Simulation summary

Formula; Space group; Method; ΔH_f [eV atom⁻¹]
Pd4CoNb; Amm2; r2SCAN meta-GGA; -0.2